KMnAs (space group P4/nmm), pressurized to 4.5 GPa
functional: PET-OMat-S (machine-learned potential)
remark: doubtful: it relaxed to a cell whose proportions differ from the given one's by over 8%
elastic constant C44: 16.32 GPa
Poisson's ratio (Hill average): 0.308
longitudinal speed of sound in a polycrystal: 4.156 km/s
transverse speed of sound in a polycrystal: 2.188 km/s
elastic Debye temperature: 265.9 K

Sc3Se2S2 (space group C2/m), uniaxial [010] strain of -1%
functional: r²SCAN
density of states within about 0.2 eV of the Fermi level: 0.438 states/eV per atom
energy relative to the unstrained cell: 0.806 meV/atom
uniaxial stress, positive in tension: -1.085 GPa

α-cadmium diphosphide, pressurized to 2 GPa
functional: TASK
hole mass (harmonic mean over directions): 0.539 m_e

In4Ga2Se5S (space group P3m1), uniaxial [1-100] strain of -1.2%
functional: PET-MAD-S 1.6+D3(BJ) (machine-learned potential)
energy relative to the unstrained cell: 0.805 meV/atom
uniaxial stress, positive in tension: -0.815 GPa

Cu3Au-type PdCu3, uniaxial [111] strain of -2%
functional: r²SCAN
lattice constant a: 3.669 Å
density: 9.995 g/cm³
mean distance to the nearest neighbour: 2.571 Å
shortest distance from Pd to its first shell of neighbours: 2.571 Å
longest distance from Pd to its first shell of neighbours: 2.617 Å
mean transverse strain: 0.642 %
measured: unstrained PdCu3 (L1_2, Pm-3m): a = 3.722 Å

Nb2Mn4GeSi (space group P4/mmm)
functional: BEEF-vdW
magnetic moment: 0.18 μB per atom

Ni2Au2In3Sn (space group Pmm2)
functional: GGA-PBEsol
volume: 18.2 Å³ per atom

antiperovskite Sc3InN (space group Pm-3m)
functional: vdW-DF-cx
density of states within about 0.2 eV of the Fermi level: 0.479 states/eV per atom